Computed values

Within HSE06 at r²SCAN's lattice, B on Ga's site next to Mn on Ga's site in wurtzite GaN (P63mc) (charge 0, C1 symmetry, local vibrational mode: the 2nd highest of 9) (remark: may lie within the host's longitudinal optical band) is found to have a harmonic vibrational frequency of 770 cm^-1.
Ti on Hf's site next to Zr on Hf's site in HfO2 (Pca21) (charge -2, spin 1, about C1 symmetry, nucleus: Ti with 7 O at 2.15 to 2.40 Å, part of the defect and with the most spin) was studied in PBEsol on HSE06 geometries (remark: transition-metal guests' couplings missed their lab check; much of the isotropic part may be the PAW potential's error; the electron may be partly the host's own; the orbital term is left out, and may be large), where its isotropic HFCC of titanium-47 equals 29.6 MHz.